Simulation summary

According to RPBE, the asymmetric 104° (2 -3 5)/(-1 0 -1) GB in MnP-type NiSi with interstitial O (number 2 of 156 candidate sites, most stable first, ranked by a machine-learned force field, solute areal density 0.79 nm⁻²) (remark: not checked against measurements; may depend on the cell's size) has a solute segregation energy with respect to its preferred site in bulk NiSi (negative = favourable) of -2.49 eV.